First-principles data

## chalcopyrite CuInS2 (I-42d, tetragonal)
GGA-PBEsol results
elastic stiffness coefficient c44: 38.68 GPa
Poisson's ratio (Voigt–Reuss–Hill average): 0.343
longitudinal acoustic velocity (polycrystalline average): 4.790 km s⁻¹
vt (polycrystal): 2.341 km s⁻¹
Debye temperature derived from elastic moduli: 284.7 K
experiment: Debye temperature 264 K (chalcopyrite)

## LaPO3 (R3m)
GGA-PBEsol results
elastic stiffness coefficient c44: 18.65 GPa

## Na2GeN2 (I4/mmm)
GAM results
remark: doubtful
mean clamped-ion dielectric constant: 3.845
n∞ (orientational average): 1.961

## Rh2AuAl (P4/mmm, tetragonal)
MS2 results
density of states within about 0.2 eV of the Fermi energy: 0.895 states/eV per atom
average Fermi velocity: 3.086 10⁵ m/s